Computed values

According to MACE-MPA-0 (machine-learned potential), hexagonal yttrium niobium nitride (YNbN2) [P-6m2] has an E − E(P63/mmc ordering) of 125.9 meV per atom. At the HSE06+D3 level, AlPGeS [P3m1] shows a calculated min. direct gap of 2.729 eV, a G_VRH of 19.71 GPa, a Hill-averaged Young's modulus of 49.12 GPa, a stiffness matrix element C11 of 136.6 GPa, a stiffness matrix element C12 of 29.67 GPa and a stiffness matrix element C13 of 7.78 GPa. According to SevenNet-0 (machine-learned potential), RuCu3Al6 [P3m1] has a stiffness matrix element C44 of 24.37 GPa, a Poisson's ratio (Voigt–Reuss–Hill average) of 0.395, a polycrystalline longitudinal sound velocity of 5.391 km s⁻¹, an isotropic aggregate VS of 2.250 km s⁻¹ and a Debye temperature from elastic constants of 306.2 K. According to GGA-PBEsol, monoclinic Ga2Al2NP3 [Cm] has a formation energy from the elements of -0.51 eV per atom. According to GGA-PBEsol, orthorhombic In3B3PSb5 [Pmm2] has a formation energy from the elements of 0.62 eV per atom. According to GW (G0W0@r2SCAN), SiGe5N8 [Pm] (+3.6% shear strain between [001] and [010]) has a calculated min. direct gap of 4.613 eV. According to LDA, orthorhombic TaRhCoPt intermetallic [Pmmm] (-1% uniaxial strain along [001]) has a DOS within ~0.2 eV of EF of 0.729 states/eV per atom, a ⟨vF⟩ of 2.929 10⁵ m/s, a spin polarization near the Fermi level of -1.45 %, a largest single-site spin moment (m_max) of 0.232 μB, a strain energy of 1.390 meV per atom and a uniaxial stress σ (positive in tension) of -3.156 GPa. At the MACE-MPA-0 (machine-learned potential) level, tetragonal barium strontium aluminum oxide (Ba2SrAlO) [P4/mmm] shows a B0 of 35 GPa. According to SevenNet-l3i5 (machine-learned potential), SrCu3InO4 [Ama2] has a formation energy from the elements of -1.04 eV per atom. At the mBEEF level, orthorhombic ordered Sn0.5Ge0.5O2 [Cmmm] (-2.4% biaxial strain in the (100) plane) shows a hole effective mass (harmonic mean over directions) of 1.351 m_0, a strain energy of 25.77 meV per atom and a mean in-plane stress (negative in compression) of -14.13 GPa. According to PBEsol+DMFT, hexagonal Y3FeMg5 intermetallic [P-62m] (on the lattice of Y3FeIn5) has a maximum long-time d-shell magnetic moment in the paramagnetic phase of 1.780 μB, a maximum short-time (τ = 0) d-shell moment of 2.220 μB and a quasiparticle mass renormalisation of 2.204. At the HSE06+D3(BJ) level, monoclinic C7H4NiO2S7 [C2/c] (at 2 GPa) shows a calculated bandgap of 0.80 eV.